At the ωB97M-V//ωB97X-D3(BJ) level, the gas-phase dissociation GeCl3(dmae)⁺ (rearranged) → GeCl3 + dmae⁺ (rearranged) (dmae: 2-dimethylaminoethoxo) (remark: not checked against measurements) shows a ΔE of dissociation at 0 K of 0.80 eV. According to ωB97M-V//ωB97X-D3(BJ), gas-phase elimination of atomic hydrogen from SiH2F2⁺ yielding SiHF2⁺ (remark: not checked against measurements) has a ΔE of dissociation at 0 K of 0.32 eV.